Formula & Space group & Method & Remark & Result \\
\hline
tetragonal RaTe3 & No. 113 & DFT (r2SCAN) & - & Hill-averaged shear modulus GH 16.21 GPa; Hill-averaged Young's modulus 39.88 GPa; C11 40.85 GPa; C12 23.76 GPa; C13 13.79 GPa; C33 38.77 GPa \\
monoclinic AgPdNi3 & No. 15 & r2SCAN+rVV10 & - & D(E) averaged from about 0.4 eV below to about 0.4 eV above EF 0.910 states/eV per atom; spin polarization P close to the Fermi level -67.85 %; highest spin magnetic moment among all atomic sites 0.842 μ_B \\
monoclinic NiPd3Fe2 & No. 12 & DFT (PBEsol) & - & aggregate compressional wave velocity VP 5.458 km s⁻¹; polycrystalline shear wave velocity 2.843 km s⁻¹; Debye temperature from elastic constants 402.3 K \\
triclinic Sn3Ga3Au2CuZr3 & No. 2 & DFT (PBEsol) & - & D(E) averaged from about 0.4 eV below to about 0.4 eV above EF 0.406 states/eV per atom \\
orthorhombic Mn4CN & No. 43 & hybrid DFT (HSE06) & doubtful & V/N 12 Å^3/atom \\
trigonal OsFeSrO6 & No. 149 & DFT (PBEsol) & doubtful & magnetic moment per atom 0.0 Bohr magnetons per atom \\
triclinic Te2O2I7Br & No. 1 & r2SCAN+rVV10 & - & V/N 37 Å^3/atom \\
tetragonal CdAu2GeTe4 & No. 121 & PET-MAD-S 1.6 (machine-learned potential) & - & formation energy -0.2 eV atom⁻¹ \\